Simulation summary

isolated slab with 6 metal-atom layers built from bulk P42/nmc HfO<sub>2</sub> in the (001) orientation, orientation given for a 3.6 × 3.6 × 5.2 Å bulk cell, each surface carrying 4 adsorbed H<sub>2</sub>O per 25 Å² by r²SCAN+rVV10 (remark: not checked against measurements; it may have no barrier to the lower form; only metastable) -> mean Bader charge of H2O bound to no cations (at the surface) 0.00 e, mean bond length of H2O bound to 2 cations (at the surface) 2.43 Å, mean Bader charge of H2O bound to 2 cations (at the surface) -0.02 e